DFT results

- orthorhombic zirconium monoboride (#63): HSE06 N(E) within ~0.4 eV of E$_F$ 0.482 states/eV per atom, frequency of the highest optical mode at Γ in the computed cell 607.3 cm⁻¹
- orthorhombic NiCo$_5$Nb$_2$ (#65): r2SCAN N(E) within ~0.4 eV of E$_F$ 0.899 states/eV per atom, spin polarisation of the electronic states near the Fermi level -61.42 %, frequency of the highest optical mode at Γ in the computed cell 260.7 cm⁻¹, maximum atom-resolved spin moment 1.401 μB, formation energy referenced to the I4/mmm phases of NbCo$_3$ and NbNi$_3$ 25.20 meV/atom
- orthorhombic ZnAu$_2$MgCa (#22): PBEsol N(E) within ~0.4 eV of E$_F$ 0.420 states/eV per atom
- monoclinic Al$_4$Ga$_2$N$_3$As$_3$ (#8), ε_[100] = +0.8%, uniaxial: LDA N(E) within ~0.4 eV of E$_F$ 0.083 states/eV per atom, energy difference ΔE with respect to the unstrained lattice 0.365 meV/atom, σ (uniaxial, tension positive) 0.831 GPa
- tetragonal In$_4$CuAg (#123): rev-vdW-DF2 N(E) within ~0.4 eV of E$_F$ 0.357 states/eV per atom
- tetragonal ordered Ta$_{0.5}$Nb$_{0.5}$Co$_3$Al$_2$ (#139), (001) in-plane biaxial strain of -2.25%, no out-of-plane cell relaxation: r2SCAN N(E) within ~0.4 eV of E$_F$ 0.444 states/eV per atom, energy difference ΔE with respect to the unstrained lattice 19.97 meV/atom, mean in-plane normal stress in the tension-positive convention -12.28 GPa
- monoclinic V$_2$TiC$_2$N (#5): HSE06 N(E) within ~0.4 eV of E$_F$ 0.389 states/eV per atom, formation energy referenced to the Immm phases of Ti$_3$C$_2$N and V$_3$C$_2$N 19.89 meV/atom
- cubic Ni$_3$Sb (#221): HSEsol N(E) within ~0.4 eV of E$_F$ 0.503 states/eV per atom
- trigonal PbSnGe$_2$Te$_6$ (#149): optB86b-vdW N(E) within ~0.4 eV of E$_F$ 0.413 states/eV per atom
- monoclinic NiFe$_2$ (#12): PBEsol N(E) within ~0.4 eV of E$_F$ 1.217 states/eV per atom, spin polarisation of the electronic states near the Fermi level -60.31 %, frequency of the highest optical mode at Γ in the computed cell 295.0 cm⁻¹, maximum atom-resolved spin moment 2.613 μB
- tetragonal NiReNb$_{10}$ (#139): r2SCAN N(E) within ~0.4 eV of E$_F$ 0.934 states/eV per atom
- trigonal Rh$_9$V$_2$Ti (#164): HSE06 N(E) within ~0.4 eV of E$_F$ 0.424 states/eV per atom
- rhombohedral HfCuO$_3$ (#161): rev-vdW-DF2 N(E) within ~0.4 eV of E$_F$ 0.477 states/eV per atom, spin polarisation of the electronic states near the Fermi level -45.24 %, maximum atom-resolved spin moment 0.582 μB
- hexagonal rhenium diboride (#194): r2SCAN+rVV10 N(E) within ~0.4 eV of E$_F$ 0.348 states/eV per atom
- HfTi2V6Mn3 (Immm), -3.6% biaxial strain in the (001) plane, other dimensions held: PBEsol N(E) within ~0.4 eV of E$_F$ 0.966 states/eV per atom, energy difference ΔE with respect to the unstrained lattice 51.05 meV/atom, mean in-plane normal stress in the tension-positive convention -18.62 GPa
- orthorhombic Zn$_2$Fe$_2$OS$_3$ (#21): PBEsol N(E) within ~0.4 eV of E$_F$ 0.672 states/eV per atom, polycrystalline shear modulus in the Voigt-Reuss-Hill approximation 15.19 GPa, polycrystalline Young's modulus (Hill) 42.42 GPa, frequency of the highest optical mode at Γ in the computed cell 422.9 cm⁻¹, maximum atom-resolved spin moment 2.259 μB, Poisson's ratio (Voigt–Reuss–Hill average) 0.396
- Nb3SnS8 (P-3m1): LDA (VWN) N(E) within ~0.4 eV of E$_F$ 0.457 states/eV per atom
- orthorhombic AgZn$_5$Au$_2$La$_4$ (#42): r2SCAN+SOC N(E) within ~0.4 eV of E$_F$ 0.752 states/eV per atom
- SnHfNb2S8 (P2/m): rVV10 N(E) within ~0.4 eV of E$_F$ 0.455 states/eV per atom
- tetragonal AuMgSrGe$_2$ (#119): AM05 N(E) within ~0.4 eV of E$_F$ 0.233 states/eV per atom
- NbWRu6Si4 (I4/mmm), at 6 GPa: HISS N(E) within ~0.4 eV of E$_F$ 0.315 states/eV per atom
- trigonal ZrWTa$_2$Se$_8$ (#156): rVV10 N(E) within ~0.4 eV of E$_F$ 0.486 states/eV per atom, polycrystalline shear modulus in the Voigt-Reuss-Hill approximation 20.36 GPa, polycrystalline Young's modulus (Hill) 53.10 GPa, C$_{11}$ 134.7 GPa, C$_{12}$ 48.78 GPa, C$_{13}$ 11.82 GPa
- tetragonal Ni$_4$VNb$_3$ (#107): r2SCAN N(E) within ~0.4 eV of E$_F$ 0.737 states/eV per atom, frequency of the highest optical mode at Γ in the computed cell 267.2 cm⁻¹, formation energy referenced to the P4/nmm phases of NbNi and VNi 24.34 meV/atom
- orthorhombic Mg$_6$Ni$_3$RhCo$_2$ (#71), (001) biaxial strain, ε = +2%: r2SCAN+SOC N(E) within ~0.4 eV of E$_F$ 0.671 states/eV per atom, energy difference ΔE with respect to the unstrained lattice 7.084 meV/atom, mean in-plane normal stress in the tension-positive convention 3.981 GPa
- La2YCd3 (P-3m1): PBEsol N(E) within ~0.4 eV of E$_F$ 1.058 states/eV per atom, formation energy referenced to the Pm$\bar{3}$m phases of LaCd and YCd 17.66 meV/atom
- orthorhombic ordered CaAuAs$_{0.25}$P$_{0.75}$ (#42): r2SCAN N(E) within ~0.4 eV of E$_F$ 0.209 states/eV per atom, frequency of the highest optical mode at Γ in the computed cell 340.9 cm⁻¹, formation energy referenced to the P$\bar{6}$m2 phases of CaAuAs and CaAuP -0.101 meV/atom
- monoclinic CdZnIrSr (#8): optB86b-vdW N(E) within ~0.4 eV of E$_F$ 0.509 states/eV per atom
- cubic InCo$_3$C (#221): LDA N(E) within ~0.4 eV of E$_F$ 0.836 states/eV per atom
- Ga3B4Sb7 (R3m): optB88-vdW N(E) within ~0.4 eV of E$_F$ 0.112 states/eV per atom
- V3CuAg (Cmcm): LDA N(E) within ~0.4 eV of E$_F$ 0.837 states/eV per atom
- tetragonal ordered W$_{0.5}$Mo$_{0.5}$Si$_{1.25}$Ge$_{0.75}$ (#107): PBEsol N(E) within ~0.4 eV of E$_F$ 0.170 states/eV per atom, polycrystalline shear modulus in the Voigt-Reuss-Hill approximation 178.6 GPa, polycrystalline Young's modulus (Hill) 417.4 GPa, frequency of the highest optical mode at Γ in the computed cell 408.3 cm⁻¹, formation energy referenced to the P4/mmm phases of WMoGe$_4$ and WMoSi$_4$ 20.27 meV/atom, Poisson's ratio (Voigt–Reuss–Hill average) 0.168
- Sr3Hf3Sb2P4 (P-1), on the lattice of Ba3Hf3Sb2P4: r2SCAN N(E) within ~0.4 eV of E$_F$ 0.151 states/eV per atom